A vacancy–Zr defect pair (V_In–Zr_In) in cubic In₂O₃ (charge -1, spin 1/2, on the In site with 6 O at a mean 2.18 Å and the In site with 6 O at a mean 2.19 Å, about C1 symmetry, nucleus: In with 6 O at 2.14 to 2.20 Å, 4.51 Å from the atom with the most spin) was studied in DFT-HSE06 (remark: this charge is never the stable one), where its ¹¹⁵In nuclear quadrupole coupling constant equals 150 MHz, its η_Q equals 0.25, its net spin within the atom's Voronoi cell equals 0.000 electrons, its s-projected spin magnetization within the atom's PAW sphere equals -0.001 electrons and its d contribution to the site's PAW-sphere spin magnetisation equals 0.001 electrons.